DD-RSH-CAM predicts that WY6O12 (space group R-3) has a calculated lowest direct band-gap energy E_dir of 5.581 eV and a median photon energy hν for optical transitions of 11.45 eV.